trigonal LiCaCrF6 (space group P-31c, no. 163)
functional: r²SCAN+U
highest lattice vibrational frequency: 643 cm^-1
maximum longitudinal phonon frequency at the Gamma point: 642 cm^-1
average phonon frequency: 303 cm^-1
ΘD from the first moment of the phonon DOS: 582 K
maximum phonon gap: 33 cm^-1
zero-point energy (ZPE): 56.4 meV atom⁻¹

orthorhombic BiInO3 (space group Pna2_1, no. 33)
functional: r2SCAN meta-GGA
dω_max/dP: 4.6 cm-1/GPa
mode gamma of the highest-energy phonon: 0.76
lowest mode Grüneisen parameter γi, excluding modes below 50 cm-1: -1.29
bulk modulus: 98 GPa

tetragonal LaCuOSe (space group P4/nmm, no. 129), holes
functional: HSE06 + SOC
S (300 K, doping 1e+18 cm⁻³): 479 uV/K
S (300 K, doping 1e+19 cm⁻³): 287 uV/K
S (300 K, doping 1e+20 cm⁻³): 136 uV/K
S (300 K, doping 1e+21 cm⁻³): 49 uV/K

AgBiIn4S8 (space group R3m), at 300 K
functional: r2SCAN meta-GGA
Λ_median of heat-carrying phonons: 57 nm
median speed of heat-carrying phonons: 1.9 km/s
median phonon lifetime (heat-carrying modes): 22 ps

SrMo2O4(AsO4)2 (space group P21/c), at 600 K
functional: r2SCAN meta-GGA
phonon frequency at 50% of cumulative κ_lat (grain size 100 nm): 71 cm^-1
phonon frequency at 90% of cumulative κ_lat (grain size 100 nm): 356 cm^-1

rhombohedral TlNdSe2 (space group R-3m, no. 166)
functional: HSE06 hybrid DFT
intrinsic carrier concentration ni at T = 900 K: 2.4e+15 cm⁻³

rhombohedral Gd6MoO12 (space group R-3, no. 148), temperature: 300 K
functional: r2SCAN meta-GGA
Λ_median of heat-carrying phonons: 43 nm
median speed of heat-carrying phonons: 2.7 km/s
median phonon lifetime (heat-carrying modes): 12 ps

rhombohedral MgPdF6 (space group R-3, no. 148)
functional: r2SCAN meta-GGA
root-mean-square displacement of magnesium along the c axis at 298 K: 0.086 Å
u_rms,⊥c(Mg, 298 K): 0.092 Å
root-mean-square displacement of palladium along the c axis at 298 K: 0.073 Å
u_rms,⊥c(Pd, 298 K): 0.078 Å
root-mean-square displacement of fluorine along the c axis at 298 K: 0.112 Å
u_rms,⊥c(F, 298 K): 0.107 Å

rhombohedral RbGdS2 (space group R-3m, no. 166), temperature: 600 K
functional: r²SCAN+rVV10
cubic-to-harmonic force ratio in percent at classical thermal displacements: 28
four-phonon share of heat-carrying phonon scattering in per cent: 17
percentage contribution of tunneling to thermal conductivity: 5

rhombohedral ZnSe (space group R3m, no. 160)
functional: r2SCAN meta-GGA
mean Zn on-site force constant: 100 N/m
mean Se on-site force constant: 138 N/m

orthorhombic SrB2Se6 (space group Cmc2_1, no. 36)
functional: r2SCAN meta-GGA
Kurtz–Perry effective second-harmonic generation coefficient dKP: 5.22 pm/V
maximum second-order NLO coefficient d for co-polarized fundamental and SH waves: 8.19 pm/V
Miller δ: 0.052 pm/V

monoclinic CH3KO4S (space group P2_1/c, no. 14)
functional: r²SCAN+rVV10
mean K on-site force constant: 42 N/m
mean H on-site force constant: 232 N/m
mean C on-site force constant: 827 N/m
mean O on-site force constant: 389 N/m
mean S on-site force constant: 1263 N/m

chalcopyrite AgAlS2, temperature: 300 K
functional: r2SCAN meta-GGA
phonon frequency below which 50% of the heat is carried: 39 cm^-1
phonon frequency below which 90% of the heat is carried: 328 cm^-1

monoclinic Sb4O5F2 (space group P2_1/c, no. 14)
functional: r²SCAN and r²SCAN+rVV10
remark: has imaginary modes
electronic dielectric constant: 4.00
index of refraction (n): 2.00
n_max − n_min: 0.147
sub-gap reflectivity R: 0.111
αe: 23.1 Å³ per formula unit
ωLO,max: 919 cm^-1

tetragonal FeMoO4Cl (space group P4/nmm, no. 129)
functional: r²SCAN+U and HSE06
εs: 10.1

AgCuCdSiS4 (space group I-4)
functional: r2SCAN meta-GGA
mean Ag on-site force constant: 52 N/m
mean Cu on-site force constant: 60 N/m
mean Cd on-site force constant: 83 N/m
mean Si on-site force constant: 276 N/m
mean S on-site force constant: 158 N/m